Simulation summary

Calculations on Ni2CuAl6 (space group Immm) with PBEsol yield a mean atomic volume of 15.1 Å3/atom.